Calculated properties

With r2SCAN+rVV10, we obtain for the neutral N interstitial (N_i) in Zr3Co2Zn in P4/mmm, tetragonal (supercell of 24 atoms) an electronic DOS in a window of about ±0.4 eV centered on the Fermi energy of 0.825 states/eV per atom.

With rev-vdW-DF2, we obtain for neutral P on the As site (PAs) in Y4AsP2 in P21/m, monoclinic (supercell of 28 atoms) an electronic DOS in a window of about ±0.4 eV centered on the Fermi energy of 0.605 states/eV per atom.

Calculations on a Bi-for-Si substitution (BiSi) (next to 1 Ge, 4 Si and 5 W) in W3GeSi5 in Fmm2, orthorhombic (substitution level 1/15) with HSE12s yield an electronic DOS in a window of about ±0.4 eV centered on the Fermi energy of 0.134 states/eV per atom.

Calculations on an Al-for-B substitution (AlB) (site 1 of 3) in Nb2B3 in C2/c, monoclinic (substitution level 1/30) with HSE12 yield an electronic DOS in a window of about ±0.4 eV centered on the Fermi energy of 0.226 states/eV per atom.

With r2SCAN+SOC, we obtain for an Ag-for-Cu substitution (AgCu) in Cu2SiTe4 in P-42m, tetragonal (substitution level 1/8) an electronic DOS in a window of about ±0.4 eV centered on the Fermi energy of 0.607 states/eV per atom.

With HISS, we obtain for a neutral vacant Fe site (VFe) in ScFe4Ga in F-43m, cubic (supercell of 24 atoms) an electronic DOS in a window of about ±0.4 eV centered on the Fermi energy of 0.313 states/eV per atom, a spin polarization near the Fermi level of -22.85 %, a total spin magnetic moment of the cell of 40.57 μ_B and a largest atomic spin magnetic moment of 3.173 μ_B.

With GGA-PBEsol, we obtain for a Ti-for-Pu substitution (TiPu) in PuGa6 in P4/nbm, tetragonal (substitution level 1/4) (remark: not the ground state) an electronic DOS in a window of about ±0.4 eV centered on the Fermi energy of 0.942 states/eV per atom, a spin polarization near the Fermi level of 68.67 %, a total spin magnetic moment of the cell of 16.35 μ_B and a largest atomic spin magnetic moment of 4.976 μ_B.

Calculations on BaPt2P in I41/amd, tetragonal with SG4 yield an electronic DOS in a window of about ±0.4 eV centered on the Fermi energy of 0.383 states/eV per atom.

With OFR2, we obtain for Ru2Al3 in I4/mmm, tetragonal an electronic DOS in a window of about ±0.4 eV centered on the Fermi energy of 0.339 states/eV per atom.

With HSE, we obtain for Ta3NbSe3S3 in Pm, monoclinic an electronic DOS in a window of about ±0.4 eV centered on the Fermi energy of 0.291 states/eV per atom and a mixing enthalpy with respect to Pm Nb4Se3S3 and Pm Ta4Se3S3 of -8.472 meV per atom.

With r2SCAN+rVV10, we obtain for a Sn-for-Ge substitution (SnGe) (site 1 of 2) in Si3CGe2 in P3m1, trigonal (substitution level 1/8) an electronic DOS in a window of about ±0.4 eV centered on the Fermi energy of 0.127 states/eV per atom.

Calculations on a Zr-for-Sc substitution (ZrSc) in ScTiMn4 in F-43m, cubic (substitution level 1/4) with GGA-PBEsol yield an electronic DOS in a window of about ±0.4 eV centered on the Fermi energy of 1.215 states/eV per atom, a spin polarization near the Fermi level of 19.75 %, a total spin magnetic moment of the cell of 6.951 μ_B and a largest atomic spin magnetic moment of 0.522 μ_B.

Calculations on a neutral Ga-on-Ta antisite (14-fold site) in Ta5GaB2 in Fmmm (32-atom cell) with r2SCAN+D3(BJ) yield an electronic DOS in a window of about ±0.4 eV centered on the Fermi energy of 0.352 states/eV per atom.

With r²SCAN, we obtain for a neutral vacant C site (VC) (site 2 of 2) in Ti5C4O in R-3m, rhombohedral (supercell of 40 atoms) an electronic DOS in a window of about ±0.4 eV centered on the Fermi energy of 0.323 states/eV per atom.

Calculations on an In-for-Al substitution (InAl) in Mg3Pt3Al2 in P63/mcm, hexagonal (substitution level 1/8) with SCAN yield an electronic DOS in a window of about ±0.4 eV centered on the Fermi energy of 0.346 states/eV per atom.

With GGA-PBEsol, we obtain for the neutral H interstitial (H_i) in NbWMo14 in P4/mmm, tetragonal (supercell of 32 atoms) an electronic DOS in a window of about ±0.4 eV centered on the Fermi energy of 0.610 states/eV per atom.

Calculations on the neutral H interstitial (H_i) in Zr3B4 in Immm, orthorhombic (supercell of 35 atoms) with rev-vdW-DF2 yield an electronic DOS in a window of about ±0.4 eV centered on the Fermi energy of 0.391 states/eV per atom.

With optB86b-vdW, we obtain for a neutral N interstitial in NiAu2Zn in P4/mmm (32-atom cell) an electronic DOS in a window of about ±0.4 eV centered on the Fermi energy of 0.426 states/eV per atom.

Calculations on a Sb-for-Se substitution (SbSe) (site 2 of 3) in a sheet of CuNb2Se6 (substitution level 1/18) with mBEEF yield an electronic DOS in a window of about ±0.4 eV centered on the Fermi energy of 0.370 states/eV per atom.

With WC, we obtain for a vanadium-for-Nb substitution (site 1 of 3) in Nb3MoAl2C2 in P3m1, trigonal (substitution level 1/12) an electronic DOS in a window of about ±0.4 eV centered on the Fermi energy of 0.417 states/eV per atom.

Calculations on a Co-for-Pd substitution (CoPd) (site 3 of 4) in Zr2Pd9Ag in P4/mmm, tetragonal (substitution level 1/18) with GAM yield an electronic DOS in a window of about ±0.4 eV centered on the Fermi energy of 0.574 states/eV per atom, a spin polarization near the Fermi level of -28.00 %, a total spin magnetic moment of the cell of 1.601 μ_B and a largest atomic spin magnetic moment of 1.605 μ_B.

With optB88-vdW, we obtain for BaMg4Ge3 in P4/mmm, tetragonal an electronic DOS in a window of about ±0.4 eV centered on the Fermi energy of 0.173 states/eV per atom.

Calculations on Zr2Sn in P63/mmc, hexagonal with DFT-LDA yield an electronic DOS in a window of about ±0.4 eV centered on the Fermi energy of 0.692 states/eV per atom.

With GGA-PBEsol, we obtain for Cu2Au2In5Sn3 in Fmm2, orthorhombic an electronic DOS in a window of about ±0.4 eV centered on the Fermi energy of 0.335 states/eV per atom and a mixing enthalpy with respect to I-42m Au4In5Sn3 and I-42m Cu4In5Sn3 of 6.881 meV per atom.